- orthorhombic AuPd₆Cr₂ (space group Fmmm, no. 69): r²SCAN Fermi-level density of states 0.92 per eV per atom
- hexagonal GaAg₂Mg (space group P6₃/mmc, no. 194): r²SCAN Fermi-level density of states 0.25 per eV per atom
- Pd14AuGe (space group Amm2): r²SCAN Fermi-level density of states 1.20 per eV per atom
- MnRhTiTe4 (space group P1): r²SCAN Fermi-level density of states 0.36 per eV per atom
- cubic Ru₇Nb₄Ge₆ (space group Im3̄m, no. 229): r²SCAN Fermi-level density of states 0.59 per eV per atom
- triclinic Pt₈Rh₃Ni₂ (space group P1̄, no. 2): r²SCAN Fermi-level density of states 1.22 per eV per atom
- Ta2Nb3C4 (space group C2/m): r²SCAN Fermi-level density of states 0.28 per eV per atom
- monoclinic AuAg₃Sc (space group Cm, no. 8): r²SCAN Fermi-level density of states 0.33 per eV per atom
- tetragonal AlTh₃C₃ (space group P4/mmm, no. 123): r²SCAN Fermi-level density of states 0.30 per eV per atom
- cubic ZnRhHfMg (space group F4̄3m, no. 216): r²SCAN Fermi-level density of states 0.54 per eV per atom
- tetragonal Ag₄IrSc₅ (space group P4/mmm, no. 123): r²SCAN Fermi-level density of states 0.71 per eV per atom
- YCu2Al (space group Fm-3m): r²SCAN Fermi-level density of states 0.34 per eV per atom
- TaNbMo (space group I4mm): r²SCAN Fermi-level density of states 0.89 per eV per atom
- orthorhombic Ir₅CoTi₆ (space group Cmmm, no. 65): r²SCAN Fermi-level density of states 0.77 per eV per atom
- tetragonal Ga₄Pr₉ (space group I4/m, no. 87): r²SCAN Fermi-level density of states 0.81 per eV per atom
- orthorhombic Ga₈Pt₃Ca₃ (space group Immm, no. 71): r²SCAN Fermi-level density of states 0.31 per eV per atom